{"compound": "Nb3N5", "space_group": "Pnma", "system": "no spin", "method": "DFT (r2SCAN)", "E_form [eV/atom]": -0.96}
{"compound": "HfNiYN3", "space_group": "Fddd, No. 70", "method": "DFT (r2SCAN)", "mass per unit volume [g/cm³]": 8.89, "energy relative to the most stable decomposition products [meV/atom]": 47, "E_coh per atom [eV/atom]": 6.26, "N(EF) [per eV per atom]": 0.08}
{"compound": "SnGaBi2Te6", "space_group": "R-3m, No. 166", "method": "r²SCAN+rVV10", "E_form [eV/atom]": -0.18}
{"compound": "Al2Ga2Mn3", "space_group": "C2/m, No. 12", "method": "DFT (r2SCAN)", "bulk modulus K [GPa]": 99}
{"compound": "Cs8O(N3)3(SeO4)F", "space_group": "P1", "method": "r²SCAN+rVV10", "magnetic moment per atom [μB/atom]": 0.00}
{"compound": "Ni11Sb", "space_group": "P-3m1", "method": "DFT-PBEsol", "shear modulus [GPa]": 84, "modulus of elasticity [GPa]": 222}
{"compound": "FeTa2B2", "space_group": "P4/mbm, No. 127", "method": "DFT (r2SCAN)", "magnetic moment per atom [μB/atom]": 0.00}
{"compound": "InSn3Sb", "space_group": "C2/m", "system": "(31-1) surface", "method": "r²SCAN+rVV10", "remark": "perhaps lowered by a distortion", "surface energy σ [J/m2]": 0.67}
{"compound": "FeRe2B6", "space_group": "P6_3/mmc, No. 194", "method": "DFT (r2SCAN)", "mass per unit volume [g/cm³]": 10.56, "energy relative to the most stable decomposition products [meV/atom]": 26, "E_coh per atom [eV/atom]": 6.66, "N(EF) [per eV per atom]": 0.19}
{"compound": "CoMnN2", "space_group": "I-42d", "system": "(110) surface", "method": "DFT (r2SCAN)", "E_vac − EF [eV]": 4.69}
{"compound": "MoNa3N3", "space_group": "Cmc2_1, No. 36", "method": "DFT (r2SCAN)", "atomic volume [A^3/atom]": 15.3}
{"compound": "Sc3O5", "space_group": "P2_1/c, No. 14", "method": "DFT (r2SCAN)", "E_form [eV/atom]": -3.51}